First-principles data

D023-ZrGa3
functional: revTPSS
volume: 16.7 Å³/atom

AgCr2As2S4 (#156)
functional: r²SCAN
volume: 19.0 Å³/atom

Mg4TeSe3 (#166)
functional: r2SCAN+rVV10
volume: 21.7 Å³/atom

LaAlSi (#187)
functional: r²SCAN
volume: 23.1 Å³/atom

Co3Sn6RuTe6 (#148)
functional: r²SCAN
volume: 24.4 Å³/atom

ThNi3 (#194)
functional: r²SCAN
volume: 15.2 Å³/atom

WSeS (P-3m1)
functional: r2SCAN+rVV10
volume: 19.4 Å³/atom

Sr9Ta5TeO24 (P1)
functional: HSE
volume: 15.7 Å³/atom